r²SCAN gives the Zr-Sc-Cu-Ag compound ZrScCu₄Ag₆ (space group Pmn2₁) (2/2 SL) an average distance d_avg from Zr to the 16 nearest atoms of 3.054 Å.